compound  space group  theory  electron effective mass [electron masses]
barium aluminum zirconium oxide BaAl2Zr2O8  P-3, trigonal  r2SCAN  0.54